Simulation summary

Within DFT-r2SCAN, Li3Sr3La5O12 [Pm] is found to have a hole mass (along b) of 3.9 m_e, a hole mass (along c) of 8.7 m_e and a hole mass (along a) of 12 m_e.
Within DFT-r2SCAN, Sm4Si2O7Se3 [I4_1/amd] is found to have a hole mass (in the ab plane) of 1.2 m_e and a hole mass (along c) of 0.84 m_e.
ZnCs3H5 [I4/mcm] was studied in DFT-r2SCAN, where its hole mass (in the ab plane) equals 0.94 m_e and its hole mass (along c) equals 0.69 m_e.
weberite-type TaDy3O7 [C222_1] was studied in DFT-r2SCAN, where its hole mass (along a) equals 1.1 m_e, its hole mass (along b) equals 2.8 m_e and its hole mass (along c) equals 3.5 m_e.
InF4 [C2/m] was studied in r²SCAN+rVV10, where its hole mass (along a) equals 30 m_e.
Within DFT-r2SCAN, silver zinc phosphate [P2_1/c] is found to have a hole mass (at 5° from the normal to the ab plane) of 3.7 m_e, a hole mass (along b) of 4.3 m_e and a hole mass (at 5° from a) of 8.5 m_e.
PtRb3H5 [P4/mbm] was studied in DFT-r2SCAN, where its hole mass (in the ab plane) equals 1.2 m_e and its hole mass (along c) equals 1.2 m_e.
Within DFT-r2SCAN, Mo2Cu3O10 [P2_1/c] is found to have a hole mass (at 3° from the normal to the ab plane) of 1.3 m_e, a hole mass (at 3° from a) of 6.2 m_e and a hole mass (along b) of 9.8 m_e.
Within DFT-r2SCAN, AlLaH6 [R-3m] is found to have a hole mass (in the ab plane) of 0.88 m_e and a hole mass (along c) of 1.1 m_e.
ThBaTl2S4 [P2/m] was studied in r²SCAN+rVV10, where its hole mass (at 2° from the normal to the ab plane) equals 0.32 m_e, its hole mass (along b) equals 0.48 m_e and its hole mass (at 2° from a) equals 0.94 m_e.
Within DFT-r2SCAN, Sr4N2BrCl [P2/m] is found to have a hole mass (along b) of 11 m_e, a hole mass (along a) of 12 m_e and a hole mass (normal to the ab plane) of 41 m_e.
Within DFT-r2SCAN, FeNa4H6 [P4/mnc] is found to have a hole mass (in the ab plane) of 20 m_e and a hole mass (along c) of 21 m_e.
Within DFT-r2SCAN, ordered Mg0.5Zn0.5S [Cm] is found to have a hole mass (along b) of 1.4 m_e, a hole mass (at 13° from a) of 1.5 m_e and a hole mass (at 13° from the normal to the ab plane) of 2.1 m_e.
AuCuRb2Br2Cl4 [I4/mmm] was studied in r²SCAN+rVV10, where its hole mass (in the ab plane) equals 0.28 m_e and its hole mass (along c) equals 0.58 m_e.
Rb5GeP3 [Pnma] was studied in r²SCAN+rVV10, where its hole mass (along b) equals 2.2 m_e, its hole mass (along c) equals 2.8 m_e and its hole mass (along a) equals 8.9 m_e.
Within r²SCAN+U+rVV10, MnGe3Br8 [R-3m] is found to have a hole mass (in the ab plane) of 2.4 m_e and a hole mass (along c) of 3.1 m_e.